Calculated properties

ZnIn$_{2}$SeS$_{3}$ (#1) was studied in r2SCAN+rVV10 (remark: without LO-TO splitting), where its highest zone-center phonon equals 325 cm⁻¹. Within HSE06+SOC, conduction-band electrons in YMgCuP$_{2}$ (#156) is found to have a highest power factor over relaxation time (300 K) of 12 ×10¹⁰ W/(m K² s), a highest power factor over relaxation time (600 K) of 42 ×10¹⁰ W/(m K² s) and a highest power factor over relaxation time (900 K) of 79 ×10¹⁰ W/(m K² s). Electrons in BaSn(BO3)2 (R-3) was studied in HSE06+SOC, where its Seebeck coefficient at 300 K (doping 1e+18 per cm³) equals -449 μV/K, its Seebeck coefficient at 300 K (doping 1e+19 per cm³) equals -256 μV/K, its Seebeck coefficient at 300 K (doping 1e+20 per cm³) equals -97 μV/K and its Seebeck coefficient at 300 K (doping 1e+21 per cm³) equals -30 μV/K. Within DFT (r2SCAN), SrZn$_{2}$WN$_{4}$ (#121) (remark: signs depend on the cell's orientation) is found to have an electrons' part of the Pockels coefficient (r63) of 2.21 pm/V and an electrons' part of the Pockels coefficient (r41) of 2.12 pm/V.